DFT results

* Y3Cu3Sb4 [#220], element: Sb: r2SCAN, harmonic root-mean-square displacement of Sb along one axis at 298 K by r2SCAN 0.076 Å
* RuRhSb2 [#11], element: Sb: r2SCAN, harmonic root-mean-square displacement of Sb along one axis at 298 K by r2SCAN 0.065 Å
* Na2TaSbO6 [#14], element: Sb: r2SCAN, harmonic root-mean-square displacement of Sb along one axis at 298 K by r2SCAN 0.049 Å
* IrSbP [P21/c], element: Sb: r2SCAN, harmonic root-mean-square displacement of Sb along one axis at 298 K by r2SCAN 0.057 Å